First-principles data

An N atom (in a molecule with no bond to the surface; bonded to H and 2 C) of intact adsorbed pyrrole on SiO2 (amorphous, 4.1 surface OH per nm²) (θ = 0.69 nm⁻²) was studied in r²SCAN ΔSCF on r²SCAN+rVV10 geometries (remark: not checked against measurements; one small patch, and a learned potential made the glass; the surface is metastable, as it has a lower form), where its core-level N 1s binding-energy shift (relative to N bonded to H and 2 C in gaseous pyrrole) equals -0.09 eV, its initial-state part of the N 1s shift (relative to N bonded to H and 2 C in gaseous pyrrole) equals 0.74 eV and its final-state (screening) part of the N 1s shift (relative to N bonded to H and 2 C in gaseous pyrrole) equals -0.83 eV.
A Ge_{Al}-V_{N} pair in w-aluminium nitride (charge +2, atom: N with 3 Al at 1.91 to 1.93 Å and 1 Ge at 1.92 Å, 1.9 Å from the defect) was studied in HSE06 ΔSCF on r²SCAN geometries (remark: such values missed their lab check), where its N 1s core-level shift (CLS) referenced to the ideal bulk crystal equals 1.33 eV.
Within RPBE ΔSCF on r²SCAN+rVV10 geometries, an N atom (bonded to 2 C and Si, and to Mo of the surface; one of 2 alike) of intact adsorbed SiMe2(NMe2)2 on Mo(110), with half a layer of O in threefold hollows (2×1) (coverage 0.89 per nm²) (remark: not checked against measurements) is found to have a N 1s core-level shift relative to N bonded to 2 C and Si in gas-phase SiMe2(NMe2)2 after adding the work function of the adsorbate-free surface of -0.04 eV.
O_{i} in wurtzite gallium mononitride (charge 0, atom: N with 1 O at 1.46 Å and 3 Ga at 1.89 to 2.11 Å, 1.5 Å from the defect) was studied in r²SCAN ΔSCF (remark: such values missed their lab check), where its N 1s core-level shift (CLS) referenced to the ideal bulk crystal equals 0.91 eV, its initial-state term of ΔE_B(N 1s) (defective minus perfect crystal) equals 0.60 eV and its screening contribution to the N 1s binding-energy shift with respect to the pristine crystal equals 0.31 eV.
An N atom (bonded to 1 Si at 1.94 Å and 3 Ga at 1.97 to 2.13 Å; 1.9 Å from the defect's centre; 0.6 Å into the Al0.25Ga0.75N from the interface at the N face (000-1) of Al0.25Ga0.75N) at a Si dangling bond (backed by three N) (charge +1; 0.6 Å into the amorphous Si3N4 from the interface at the N face (000-1) of Al0.25Ga0.75N) in a stack of Si3N4 on the polar planes of Al0.25Ga0.75N was studied in PBEsol ΔSCF on HSE06 geometries (remark: atoms' shifts narrowly missed their lab check; one small model of the interface), where its N 1s chemical shift relative to the same atom in the absence of the defect equals 1.64 eV, its N 1s core-level shift in the initial-state approximation, with respect to the same atom in the absence of the defect equals 1.77 eV and its core-hole screening contribution to the N 1s shift with respect to the same atom in the absence of the defect equals -0.13 eV.
Within PBEsol ΔSCF on r²SCAN+rVV10 geometries, an N atom (in C4H11HfN2; bonded to 2 C and Hf, and to Hf of the surface; N-C 1.46 to 1.48 Å, N-Hf 2.15 Å, N-surface Hf 2.27 Å) of the adsorbed product of the step O-Hf(NMe2)3* → O-Hf(NMe2)(NMeCH2)* + HNMe2 (earlier: Hf(NMe2)4 binds at O-H and loses NMe2 as HNMe2) on hydroxylated monoclinic HfO2(-111), with 2.3 terminal OH and 2.3 bridging OH per nm² (coverage 0.76 per nm²) (remark: not checked against measurements; the product may have lower forms) is found to have a N 1s core-electron binding energy shift (ΔCEBE) relative to N coordinated by 2 C and one Hf in the free TDMAH molecule of -0.12 eV.
An N atom (in C4H12NSi; bonded to H, C and Si; accepting an H bond from N) of the adsorbed product of the step N-H* + SiH2(NHtBu)2 → N-SiH2(NHtBu)* + tBuNH2 on β-Si3N4(0001) surface with 6.0 NH2 and 6.0 NH groups per nm² (θ = 0.67 nm⁻²) was studied in HSE06 ΔSCF on r²SCAN+rVV10 geometries (remark: not checked against measurements; the product may have lower forms), where its core-level N 1s binding-energy shift (relative to N bonded to H, C and Si in gaseous SiH2(NHtBu)2) equals -1.12 eV.
Within HSE06 ΔSCF on r²SCAN+rVV10 geometries, an N atom (in C2H6N; bonded to 2 C, and to Si of the surface; N-C 1.48 to 1.49 Å, N-surface Si 1.82 Å) of reacted Sn(NMe2)4 (split into C4H12Cl2N2Sn (with Cl2 from the slab, with no bond to the surface) and 2 × C2H6N (on Si)) on Cl-covered Si(100)-p(2×1) with all dimers doubly occupied (one Cl per dimer Si) (θ = 0.85 nm⁻²) (remark: not checked against measurements; other products may be lower) is found to have a N 1s BE shift vs. N bonded to 2 C and Sn in Sn(NMe2)4(g) of 0.73 eV.
Within r²SCAN ΔSCF on r²SCAN+rVV10 geometries, an N atom (bonded to 2 H and N, and to Ru of the surface) of intact adsorbed N2H4 on H-covered Ru(0001) (θ = 1 ML, fcc sites) (θ = 0.99 nm⁻²) (remark: not checked against measurements) is found to have a chemical shift of the nitrogen 1s binding energy relative to N with 2 H and one N as neighbours in N2H4 vapour after adding the work function of the surface without adsorbate of -0.62 eV, a N 1s core-level shift in the initial-state approximation (referenced to N bonded to 2 H and N in gas-phase N2H4, with the pre-adsorption work function added) of 2.84 eV and a N 1s binding-energy shift due to final-state screening (relative to N with bonds to 2 H and N in N2H4 vapour, after adding the adsorbate-free surface's work function) of -3.46 eV.
Within HSE06 ΔSCF on r²SCAN+rVV10 geometries, an N atom (bonded to 2 C and Si, and to Al of the surface) of intact adsorbed trimethyl(pyrrolidino)silane on amorphous Al2O3 with 7.2 OH per nm² (coverage 0.90 per nm²) (remark: not checked against measurements; one small patch, and a learned potential made the glass; the surface is metastable, as it has a lower form; a bond of the surface opens) is found to have a core-level N 1s binding-energy shift (relative to N bonded to 2 C and Si in gaseous SiMe3(NC4H8)) of 1.47 eV.